First-principles data

Crystal, Case, Method, Remark, "Solute binding energy relative to a substitutional site in bulk Mo, negative if bound [eV]"
Ge at the Σ13 (431)[1̄11] symmetric tilt grain boundary in bcc Mo, "one Mo atom replaced by solute per 1.01 nm² of GB, 2.9 Å from the boundary plane", r2SCAN meta-GGA, this method missed its lab check, -0.10